When a P self-interstitial (P_i) in Ba3In2P4 (No. 15) is calculated with r2SCAN+rVV10 with HSE06 band edges, the emission width at 300 K (electron capture at charge 0) is 0.36 eV.